GGA-PBEsol gives the band of the rock of SiH3 bonded to Ge (2 modes per cell) at the reacting site after the step SiH4(g) → SiH3* + H* (at neighbouring atoms of two dimers in one row (bare Ge and bare Ge)) on clean 2×1-reconstructed Si(001) surface (2.4 nm² surface cell) (remark: the product may have lower forms) a harmonic band position averaged over modes with intensities as weights of 480 cm⁻¹.